Simulation summary

We ran RPBE on B/Fe(100) (single adatom) and found that its closest Fe separation at the energetically most favourable adsorption site is 2.03 Å, its adsorption height at the most stable site, measured from the clean surface's topmost atom is 0.61 Å, its q_Bader at the most stable adsorption site is -0.67 e and its adatom spin moment magnitude (Hirshfeld) at the preferred adsorption site is 0.22 μB.